At the PBEsol level, a neutral Ni vacancy (next to 8 Co and 4 Ni) in Co3PdNi3 (I4mm) (35-atom cell) shows a mean outward NN displacement Δr around the defect of -0.034 Å and a maximum atomic displacement in the host lattice of 0.086 Å.

At the HSE06 level, LuB2C (Pbam) shows a calculated VBM–CBM gap of 0.00 eV.

According to LDA, the (10-10) hexagonal NaICl2 surface (P6_3/mmc, hexagonal) (11.4 Å film) has a calculated lowest direct band-gap energy E_dir of 1.316 eV.

According to LDA, CaZn2Sb2 (P-3m1) has an electronic DOS in a window of about ±0.2 eV centered on the Fermi energy of 0.045 states/eV per atom.

According to r2SCAN, a neutral vacant lanthanum site (Vac_{La}) in hexagonal LaIr3Pt2 (P6/mmm, hexagonal) (36-atom cell, from the pure elements) has a formation energy of 6.84 eV.

According to r²SCAN+SOC, the (110) cubic La2AuGe surface (Fm-3m, cubic) (7.9 Å film) has an electronic DOS in a window of about ±0.2 eV centered on the Fermi energy of 0.890 states/eV per atom.

At the mBEEF level, Hg substituting for Al (5-fold site) in Al2SiO5 (Pnnm) (1 in 8) shows a cell spin magnetic moment of 1 μB and a largest atomic spin magnetic moment of 0.268 μB.

According to OFR2, tetragonal Ba2AuTe2F2 (P-4m2, tetragonal) has an electronic DOS in a window of about ±0.4 eV centered on the Fermi energy of 0.442 states/eV per atom.